a free-standing HfO$_2$ slab (parent phase: polar orthorhombic Pca21, orientation: (111), cation layers: 5) (polar axis c, with 4 H2O taken up on each face per 45 Å² cell) was studied in r²SCAN+rVV10 (remark: not checked against measurements; some molecules are loosely bound and turn easily; sensitive to the arrangement of H), where its vacuum level difference between the polar faces (positive minus negative) equals -1.76 eV and its ionization energy shift with respect to the bare film (referenced to the bulk band edge, average of both faces) equals -1.53 eV.
Within PBEsol on r²SCAN+rVV10 geometries, a free-standing Hf$_{0.5}$Zr$_{0.5}$O$_2$ slab (parent phase: polar orthorhombic Pca21, orientation: (011), cation layers: 8) (polar axis c, Hf and Zr in alternate planes, with 1 × (OH⁻ added on the positive face and H⁺ added on the negative face) per 37 Å² cell) (remark: not checked against measurements; sensitive to the arrangement of H) is found to have a vacuum level difference between the polar faces (positive minus negative) of 1.10 eV.
a free-standing ZrO$_2$ slab (parent phase: polar orthorhombic Pca21, orientation: (101), cation layers: 8) (polar axis c, with 2 H2O taken up on each face per 37 Å² cell) was studied in r²SCAN on r²SCAN+rVV10 geometries (remark: not checked against measurements; it may have no barrier to the lower form; sensitive to the arrangement of H; only metastable), where its vacuum level difference between the polar faces (positive minus negative) equals -1.95 eV.